Computed values

Formula, Symmetry, Method, Remark, Direct absorption onset at α = 1 μm⁻¹ [eV], Calculated excess of the optical onset over the energy gap [eV], Direct absorption onset at α = 10 μm⁻¹ [eV], Absorption coefficient at 589 nm from direct transitions [per μm], Ideal PCE at 0.5 μm absorber thickness (direct transitions only) [%]
wurtzite LiBr, #186, r²SCAN shifted to the HSE06 gap, -, 6.20, 0.04, 6.81, 0.00, 0.0
YScO2(O2), Cm, r²SCAN shifted to the HSE06 gap, -, 5.66, 0.21, 6.10, 0.00, 0.0
NaSrVO4, #14, r²SCAN shifted to the HSE06 gap, -, 5.46, 0.01, 5.60, 0.00, 0.0
Ba3BP3O12, #73, r²SCAN shifted to the HSE06 gap, -, 7.56, 0.68, 8.29, 0.00, 0.0
La6TeO12, R-3, r²SCAN shifted to the HSE06 gap, -, 4.78, 0.20, 5.95, 0.00, 0.0
C16H26B2N2O8, P1, r²SCAN+rVV10 shifted to the HSE06 gap, -, 5.21, 0.00, 5.22, 0.00, 0.0
(H3O)Na3(UO2)2(SeO3)4·H2O, #2, r²SCAN+rVV10 shifted to the HSE06 gap, -, 4.00, 0.11, 4.20, 0.00, 0.0
NaTmGe2O6, C2/c, r²SCAN shifted to the HSE06 gap, 4f levels left out, 5.68, 0.25, 6.37, 0.00, 0.0
Sr10Mg5W3Mo2O30, #87, r²SCAN shifted to the HSE06 gap, -, 3.94, 0.29, 4.31, 0.00, 0.1
NaNO, #14, r²SCAN shifted to the HSE06 gap, -, 5.00, 0.11, 5.06, 0.00, 0.0
Rb2CaFeF6, #139, r²SCAN+U shifted to the HSE06 gap, -, 6.72, 2.76, 8.51, 0.00, 0.0
C14H12AgN3O5, P-1, r²SCAN+rVV10 shifted to the HSE06 gap, -, 3.42, 0.07, 4.10, 0.00, 1.3
C6H10CuN8O6, P-1, r²SCAN+rVV10 shifted to the HSE06 gap, -, 5.43, 1.34, 7.10, 0.00, 0.0
MnVF5, Immm, r²SCAN+U shifted to the HSE06 gap, -, 4.88, 1.26, 6.10, 0.00, 0.1
RbMgBrCl2, #123, r²SCAN+rVV10 shifted to the HSE06 gap, -, 5.52, 0.42, 7.00, 0.00, 0.0
SrCe(PO4)2, #12, r²SCAN shifted to the HSE06 gap, -, 3.26, 0.16, 3.38, 0.00, 2.5
Na3In3SnO8, #166, r²SCAN shifted to the HSE06 gap, -, 4.25, 0.45, 4.74, 0.00, 0.0
C6H4CuN2O10, C2/c, r²SCAN+rVV10 shifted to the HSE06 gap, -, 3.05, 0.08, 4.02, 0.00, 3.0
RaV2F6, #162, r²SCAN+U shifted to the HSE06 gap, -, 5.04, 1.98, 5.96, 0.00, 0.1
UP2O8Cl, #12, r²SCAN shifted to the HSE06 gap, -, 3.36, 0.27, 3.62, 0.00, 1.9
NaMgRhF6, #163, r²SCAN shifted to the HSE06 gap, -, 4.79, 0.06, 7.75, 0.00, 0.0
PbAu2F8, #97, r²SCAN shifted to the HSE06 gap, -, 4.35, 0.70, 4.39, 0.00, 0.0
Sr2GeF8, C2/m, r²SCAN shifted to the HSE06 gap, -, 7.99, 0.28, 9.75, 0.00, 0.0
CaTi4(AsO4)6, #148, r²SCAN shifted to the HSE06 gap, -, 4.87, 0.01, 5.11, 0.00, 0.0